Simulation summary

With B3LYP-D4/C-PCM, we obtain for the third transition state in the aqueous cleavage of the Si-Si bond of SiF3-Si(SiH3)2GeH3 (a cluster model of SiGe) by F⁻ (3 further explicit waters, etchant at 1 mol/L, associative path; at this point: Si-Si breaks) (remark: the vibrations don't confirm a saddle) a Si-Si distance (bond to the leaving group) of 3.667 Å and a magnitude of the imaginary frequency of 28 cm-1.